Simulation summary

crystal & symmetry & case & theory & remark & result \\
\hline
K3InF4 & R3m & - & PBEsol & - & hole effective mass m$_h$* harmonically averaged over directions 0.936 m_e; modulus of rigidity (Hill average) 11.19 GPa; E$_{VRH}$ 29.57 GPa; C$_{11}$ 42.69 GPa; C$_{12}$ 23.40 GPa; C$_{13}$ 18.53 GPa \\
AlAsO4 & P21 & - & r2SCAN+D4 & doubtful & hole effective mass m$_h$* harmonically averaged over directions 3.653 m_e \\
Ag2SiS3 & Cmc21 & - & PBEsol & - & hole effective mass m$_h$* harmonically averaged over directions 0.759 m_e; median optical transition energy 5.107 eV \\
Mg3ZnSe4 & I-42m & - & LDA & - & hole effective mass m$_h$* harmonically averaged over directions 0.410 m_e \\
WMo$_2$Se$_3$Te$_3$ & Cm & ultrathin sheet, 2 layers thick & rev-vdW-DF2 & doubtful & hole effective mass m$_h$* harmonically averaged over directions 0.634 m_e \\
Hf$_4$PtS$_{10}$ & C2/m & - & SCAN+rVV10 & - & hole effective mass m$_h$* harmonically averaged over directions 0.899 m_e \\
In$_2$SiS$_3$ & P$\bar{1}$ & ultrathin sheet, 2 layers thick & rVV10 & - & hole effective mass m$_h$* harmonically averaged over directions 1.187 m_e \\
Ga$_3$BP$_4$ & Pmm2 & - & MVS & - & hole effective mass m$_h$* harmonically averaged over directions 0.262 m_e \\